First-principles data

formula, symmetry, case, theory, electron affinity χ [eV], observed
rock-salt AgCl, Fm-3m, "(001) surface, 22.2 Å film", PBEsol, 4.69, AgCl (Fm-3m): electron affinity 3 eV
MgCd2Te3, P3m1, "(11-20) surface, 7.0 Å film", PBE+D3(BJ), 3.61, -